With LC-ωPBE-D3(BJ)/SMD//B3LYP-D4 with no outer waters and a literature proton hydration energy, we obtain for the dissociation of aqueous [Co(C4H4O6)(H2O)3] into H⁺ and [Co(C4H3O6)(H2O)3]⁻ (ligand, in any protonation state: L-tartrate) (remark: the same calculation in ωB97M-V/SMD missed its lab check; the method's mean absolute error on like measurements is 4.1 log units) a pK_a at 25 °C of 13.2. Calculations on the aqueous-phase reaction between NH3 and Si(OH)3(NHSiH3) forming SiH3(NH2) and Si(OH)3(NH2) (undissociated species, c = 1 mol/L, pure H2O as implicit solvent only) with PBE0-D3(BJ)/SMD//B3LYP-D4 (remark: checked against only a few measurements) yield a ΔG_rxn at 25 °C of 7.0 kJ mol⁻¹. When NiSi (Pnma) is measured, the work function is 4.82 eV. Calculations on the (111) surface of NiSi [Pnma] (outer planes as cut: Si/Si/Ni/Si at depths of 0.0/0.1/0.2/0.4 Å, axes: 5.2 × 3.4 × 5.6 Å) with r2SCAN+rVV10//rev-vdW-DF2 (remark: not checked against measurements) yield an E_vac − EF of 4.95 eV. Calculations on gaseous SnCl2(NEt2) (name: dichloro(diethylamido)tin) with binary-encounter-Bethe (BEB) theory on Hartree-Fock orbitals with an ωB97M-V threshold (remark: not checked against measurements) yield an electron-impact ionization rate constant (Maxwellian EEDF, Te = 2 eV) of 6.5e-16 m³/s, an electron-impact ionization rate constant (Maxwellian EEDF, Te = 3 eV) of 4.9e-15 m³/s, an electron-impact ionization rate constant (Maxwellian EEDF, Te = 5 eV) of 3.1e-14 m³/s and an electron-impact ionization rate constant (Maxwellian EEDF, Te = 10 eV) of 1.6e-13 m³/s. With ωB97X-D3(BJ), we obtain for gaseous MeSH⁺ (doublet, cation of: methanethiol) a minimum bond length d_min(C–H) of 1.089 Å, a maximum bond length d_max(C–H) of 1.097 Å, a d(C–S) of 1.768 Å and a bond length r(S-H) of 1.353 Å. With HSE06 on r2SCAN geometries, we obtain for an O atom (bonded to 3 Ga at 1.87 to 1.92 Å) in amorphous In-Ga-Zn oxide (In:Ga:Zn = 1:1:4) (defect-free, quenched sample 3) (remark: such values missed their lab check; a learned potential made the glass) a nuclear quadrupole coupling constant C_Q of ¹⁷O of 5.51 MHz. With PBE0-D3(BJ), we obtain for the gas-phase reaction Y(NHtBu)3 → Y(NH2)(NHtBu)2 + Me2C=CH2 (remark: not checked against measurements) a ΔH(298 K) of reaction of 70.9 kJ mol⁻¹ and a reaction entropy change at 298 K, 1 bar of 205 J/(mol K). Calculations on CH3NH2 on the (10-11) surface of ruthenium with detailed balance with unit sticking on optB88-vdW//rev-vdW-DF2 (remark: the same calculation in rev-vdW-DF2 missed its lab check on binding energies) yield a common logarithm of the desorption rate coefficient k_des in s⁻¹ at 200 °C of 2.0, a common logarithm of the desorption rate coefficient k_des in s⁻¹ at 300 °C of 4.4 and a common logarithm of the desorption rate coefficient k_des in s⁻¹ at 400 °C of 6.1. Calculations on a free-standing (100) film of 6 cation layers cut from antipolar orthorhombic (Pbca) HfO2 (indexed on a 10.0 × 5.2 × 5.0 Å cell, 2×1 cell, bare) with r2SCAN+rVV10 (remark: not checked against measurements) yield a ⟨M–O⟩ bond length of 2-coordinated surface O atoms of 1.96 Å, an average Bader charge of surface O_2c of -1.22 e, a ⟨M–O⟩ bond length of 3-coordinated surface O atoms of 2.12 Å, an average Bader charge of surface O_3c of -1.34 e, a ⟨M–O⟩ bond length of 4-coordinated surface O atoms of 2.21 Å and an average Bader charge of surface O_4c of -1.37 e. With RPBE on rescaled r2SCAN geometries, we obtain for the N-N pair (interstitial N) in CuAl2 [I4/mcm] (θ phase structure, 96-site supercell, 4.94 Å apart, sharing no host neighbours, each N beside 4 Al) (remark: not checked against measurements; may not be converged with the k-mesh) a binding energy of the complex (positive if association is favoured) of -0.010 eV. With RPBE, we obtain for diffusion of gold-site palladium via gold vacancies in gold (path: the lowest for long-range travel) (remark: a rival form or path lies close; the same calculation in PBEsol missed its lab check) a migration volume (positive if pressure raises the barrier) of 3.8 Å3, a minimum ∂Em/∂ε_biax over orientations, (111) plane, tensile strain positive of -20 meV/%, a dE_m/dε for in-plane biaxial strain, (111) plane (ε > 0 in tension, max. over orientations) of -14 meV/%, a (∂Em/∂ε)_min over orientations, uniaxial stress along [100], tension positive of -49 meV/% and a maximum strain derivative of the migration barrier over orientations, uniaxial stress along [100] (tensile strain positive) of 21 meV/%. With r2SCAN+rVV10, we obtain for one W atom on suspended graphene bearing a triple-vacancy defect (remark: this method missed its lab check; may not be converged) an ETS (through-sheet penetration, free atom = 0) of -9.57 eV, a transition-state energy for passing through the sheet, relative to bulk W of -1.21 eV and an energy of the penetration transition state referenced to the adatom on the pristine sheet of -8.97 eV. With ωB97M(2)//PBE0-D3(BJ), we obtain for the gas-phase reaction V(O)Me3 → V(O)Me2 + Me a bond-breaking enthalpy at 298 K of 260.2 kJ mol⁻¹. Calculations on the gas-phase electron-impact dissociative ionization e + PO2F → PO2⁺ + F + 2e with ωB97M-V//ωB97X-D3(BJ) (remark: not checked against measurements) yield a thermochemical onset at 0 K of 15.95 eV. With transition-state theory on ωB97M-V//r2SCAN+rVV10, we obtain for the reaction CH3* + H* → CH4(g) (recombinative desorption) at two top atoms that surface each other across a trough (Ga-CH3 and As-H) on otherwise clean GaAs(110) surface (periodic surface cell, 1.35 nm²) (remark: r2SCAN+rVV10 missed its lab check on barriers) a log10[k(400 °C)/s⁻¹] of 2.1, a log10[k(550 °C)/s⁻¹] of 4.0 and a log10[k(700 °C)/s⁻¹] of 5.3. Calculations on interstitial H in amorphous In-Zn oxide (In:Zn = 1:3) (mean over sites) with DD-PBE0 (remark: a learned potential made the glass; not checked against measurements; some of its traps are shallow in r2SCAN, and may ionise in a larger cell) yield a transition level (-1/+1) below Ec of -0.68 eV, a (+1/-1) charge transition level below the conduction band minimum, after any downhill hop in each charge state of -0.66 eV and a charge transition level ε(+1/-1) below the CBM with the -1 state restricted to the hydride of -0.79 eV. With rev-vdW-DF2, we obtain for the reaction SiI* → I* + Si* on Si-terminated ZrSi2(021) (axes c < a < b) a Si-I separation at the saddle point for the dissociating bond of 3.42 Å, a modulus of the imaginary harmonic frequency of the transition structure on a rigid slab of 25 cm⁻¹, a net Bader charge of the adsorbate at the transition state of -0.56 e and a zero-point energy contribution to the forward activation barrier of -0.01 eV. With HSE06 ΔSCF on r2SCAN+rVV10 geometries, we obtain for a surface O atom (bonded to 2 Y, and to Hf of the adsorbate; 0.3 Å above the adsorbate-free surface's top heavy atom) beside the adsorbed product of the step O-H* + HfCl4 → O-HfCl3* + HCl on hydroxylated (111) surface of bixbyite-type Y2O3 with a bridging OH coverage of 3.1 nm⁻² (at a coverage of 0.52/nm²) (remark: its lab check passed, but had no case like this; the product may have lower forms) an EB(O 1s) (adsorbate-free surface E_vac = 0, calibrated to one experimental line) of 533.12 eV and an O 1s CLS relative to the substrate component of 0.31 eV. Calculations on the etch step SOCl2(g) → Cl (on 3 Mo) + SOCl (near the surface, with no covalent bond to it) (SOCl2 breaking its S-Cl bond) on monolayer MoS2, with one top S in 16 missing (supercell cross-section 1.40 nm²) with HSE06-D3(BJ)//r2SCAN+rVV10 (remark: its k-points omit Γ, so the gap may be too wide) yield a calculated E_gap (thin slab, incl. surface states, before reaction) of 1.68 eV, a highest occupied orbital energy of the initial slab on the absolute vacuum scale of -6.28 eV, an energy of the lowest unoccupied state of the initial slab, referenced to vacuum of -4.60 eV and a calculated HOMO–LUMO gap of the thin slab at the transition state, including surface states of 1.38 eV. With r2SCAN+rVV10, we obtain for the reaction CHO2* → CHO* + O* at a full inhibitor layer of HCOOH (bound by HCOOH → CHO2* + ½ H2; 7.2 per nm²) on bare Mo(110) surface (simulation cell cross-section 1.54 nm²) (remark: this method missed its lab check on layers' densities and losses) a barrier height of 1.71 eV. With r2SCAN+rVV10, we obtain for K single atom on freestanding 1H-MoS2 (monolayer) with a 21.8° tilt grain boundary of 5-7 dislocation cores and S-S bonds (remark: not checked against measurements; assumes that the spin changes freely) a ΔE‡ for passage through the sheet, relative to the landing site of 6.87 eV. Calculations on O atom loss from gaseous Rh(O)H to form RhH with PBE0-D3(BJ)//ωB97X-D3(BJ) (remark: not checked against measurements) yield a ΔE_diss(0 K) of 3.61 eV. Calculations on an In atom (bonded to 4 O at 2.06 to 2.12 Å) in amorphous InGaZnO4 of low density (4.75 g/cm³) (defect-free, quenched sample 8) with r2SCAN (remark: such values missed their lab check, which had only other elements; a learned potential made the glass) yield a C_Q(¹¹⁵In) of -206 MHz and an electric field gradient asymmetry parameter of 0.34. Calculations on an O atom (bonded to 3 Al at 1.71 to 1.93 Å; 3.0 Å from the defect's centre; 2.9 Å into the amorphous Al2O3 from the interface at the N face (000-1) of GaN) at interstitial H (charge -1; 5.0 Å into the amorphous Al2O3 from the interface at the N face (000-1) of GaN) in a stack of Al2O3-covered GaN(0001) with PBEsol ΔSCF on HSE06 geometries (remark: atoms' shifts narrowly missed their lab check; one small model of the interface; the glass has partly ordered) yield a ΔEB(O 1s) referenced to the average line position inside the a-Al2O3 layer without the defect of -0.23 eV, an O 1s ΔBE (initial-state part, ref. mean BE inside a-Al2O3 without the defect) of -0.32 eV and an O 1s CLS, screening part (ref. mean line inside defect-free a-Al2O3) of 0.09 eV.